First-principles data

ordered Ga$_{0.75}$Al$_{0.125}$In$_{0.125}$As$_{0.875}$Sb$_{0.125}$ (space group Cm, #8) (uniaxial [001] strain of -0.5%) was studied in DFT-PBEsol (remark: doubtful: the gap is so narrow that the bands may be inverted), where its harmonic average of the effective mass of holes over crystal directions equals 0.071 m_0.
MnRuBr$_{6}$ (space group C2/m, #12) (-1.6% biaxial strain parallel to (010)) was studied in r2SCAN+rVV10, where its cell volume per atom equals 27 Å3/atom.
Within DFT-PBEsol, Cd4S3Se (space group Pm) (+3% shear strain between [100] and [001]) is found to have a harmonic average of the effective mass of holes over crystal directions of 0.298 m_0, an E$_{strain}$ of 1.038 meV/atom and a shear component of the stress tensor of 0.426 GPa.
Within DFT-r2SCAN, GaB$_{3}$NP$_{3}$ (space group Pm, #6) is found to have an electronic DOS in a window of about ±0.2 eV centered on the Fermi energy of 0.060 states/eV per atom.
Within DFT-r2SCAN, CmS2 (space group P21/m) is found to have a ΔE$_{f}$ of -1.9 eV/atom.
Mn$_{5}$Pb$_{2}$Al (space group I4/mmm, #139) was studied in DFT (LDA), where its calculated band gap equals 0.0 eV.
Within DFT-HSE06, Tl$_{2}$Sc$_{2}$As$_{2}$O (space group I4/mmm, #139) (remark: doubtful: it includes the strain energy of another functional's geometry) is found to have a ΔE$_{f}$ of -1.3 eV/atom.
Within DFT-r2SCAN, HfZr$_{2}$CoNi$_{2}$Al$_{3}$ (space group Amm2, #38) is found to have a longest Al bond length in the first coordination shell of 3.005 Å.